{"formula": "Ti6C5", "sg": "C2/m, No. 12", "xc": "r²SCAN", "net spin moment [μB/atom]": 0.00}
{"formula": "ScTiSn", "sg": "I4/mmm, No. 139", "xc": "r²SCAN", "net spin moment [μB/atom]": 0.57}
{"formula": "Ba5Y8Mn4O21", "sg": "I4/m, No. 87", "xc": "r²SCAN+U", "net spin moment [μB/atom]": 0.00}
{"formula": "Sc6Ni2Pd", "sg": "Immm, No. 71", "xc": "r²SCAN", "net spin moment [μB/atom]": 0.00}
{"formula": "Cu9Ag", "sg": "C2/m, No. 12", "xc": "r²SCAN", "net spin moment [μB/atom]": 0.00}
{"formula": "Sc5HfN5", "sg": "C2/m, No. 12", "xc": "r²SCAN", "net spin moment [μB/atom]": 0.00}
{"formula": "Rb3Bi2I6Cl3", "sg": "P-3m1, No. 164", "xc": "r²SCAN+rVV10", "net spin moment [μB/atom]": 0.00}
{"formula": "Bi3In3Se8", "sg": "R-3m", "xc": "r²SCAN+rVV10", "net spin moment [μB/atom]": 0.00}
{"formula": "wolframite-type ScNbO4", "xc": "HSE", "net spin moment [μB/atom]": 0.00}
{"formula": "Y4CoGa12", "sg": "Im-3m", "xc": "r²SCAN", "net spin moment [μB/atom]": 0.00}
{"formula": "Sc2TiPt3", "sg": "P4/mmm, No. 123", "xc": "GGA-PBEsol", "net spin moment [μB/atom]": 0.00}
{"formula": "Fe9Co7", "sg": "Pm-3m, No. 221", "xc": "r²SCAN", "net spin moment [μB/atom]": 2.41}
{"formula": "SrTa2O6", "sg": "Imma", "xc": "r²SCAN", "net spin moment [μB/atom]": 0.00}
{"formula": "ε-Ti2N", "sg": "P4_2/mnm, No. 136", "xc": "r²SCAN", "net spin moment [μB/atom]": 0.00}
{"formula": "Ho2SiBr2", "sg": "R-3m", "xc": "r²SCAN+D4", "remark": "4f moments left out", "net spin moment [μB/atom]": 0.00}
{"formula": "Fe8Co", "sg": "I4/mmm, No. 139", "xc": "r²SCAN", "net spin moment [μB/atom]": 2.56}
{"formula": "PdCd4", "sg": "Im-3m, No. 229", "xc": "r²SCAN", "net spin moment [μB/atom]": 0.00}
{"formula": "InAlSe2", "sg": "I4/mcm", "xc": "r²SCAN", "net spin moment [μB/atom]": 0.00}
{"formula": "Mg3ZnO4", "sg": "Pm-3m, No. 221", "xc": "r²SCAN", "net spin moment [μB/atom]": 0.00}
{"formula": "In2GeSe4", "sg": "I222", "xc": "r²SCANh", "net spin moment [μB/atom]": 0.00}
{"formula": "Na3LuF6", "sg": "R3, No. 146", "xc": "r²SCAN0", "net spin moment [μB/atom]": 0.00}
{"formula": "Mn2Ir", "sg": "I4/mmm, No. 139", "xc": "r²SCAN", "net spin moment [μB/atom]": 0.00}
{"formula": "anti-Th3P4-type La4Sb3", "xc": "r²SCAN+rVV10", "net spin moment [μB/atom]": 0.00}
{"formula": "RuSi15B8P8", "sg": "C2, No. 5", "xc": "r²SCAN", "net spin moment [μB/atom]": 0.00}
{"formula": "Hf3FeCo8", "sg": "R-3m", "xc": "r²SCAN", "net spin moment [μB/atom]": 1.00}
{"formula": "chalcopyrite BeSnAs2", "sg": "I-42d", "xc": "rev-vdW-DF2", "net spin moment [μB/atom]": 0.00}
{"formula": "RuGe", "sg": "Pm-3m, No. 221", "xc": "r²SCAN", "net spin moment [μB/atom]": 0.00}
{"formula": "TlPaO3", "sg": "Pm-3m, No. 221", "xc": "HSE", "net spin moment [μB/atom]": 0.00}
{"formula": "LuNi4As", "sg": "Cmmm, No. 65", "xc": "r²SCAN", "net spin moment [μB/atom]": 0.00}
{"formula": "BaAl2Si2O8", "sg": "P-3", "xc": "r²SCAN+rVV10", "net spin moment [μB/atom]": 0.00}
{"formula": "AgHg2", "sg": "I4/mmm, No. 139", "xc": "r²SCAN+rVV10", "net spin moment [μB/atom]": 0.00}
{"formula": "Y24Cu7TiO48", "sg": "P1", "xc": "r²SCAN+U", "remark": "the magnetic order is undecided", "net spin moment [μB/atom]": 0.01}